DFT results

With optB88-vdW, we obtain for the (11-20) surface of YRhAl4Ge2 (space group R-3m) (6.1 Å film) (remark: doubtful: it includes the strain energy of another functional's geometry) a surface energy σ of 1.34 J m-2.

Calculations on an Ag dopant on a Ni site (Ag_Ni) in CsCl-type nickel monoaluminide (1/16 substitution) with r²SCAN yield a near-Fermi-level density of states (DOS, window half-width ≈ 0.4 eV) of 0.412 states/eV per atom.

With HSE06+D3, we obtain for HfSeH2 (space group R-3m) a me* of 0.46 mₑ.

Calculations on SnPb5S3Se3 (space group Cm) with LDA yield a calculated bandgap energy of 0.21 eV.